First-principles data

TaVB4 (Pmma) by GGA-PBEsol -> elastic Debye temperature θD 814.5 K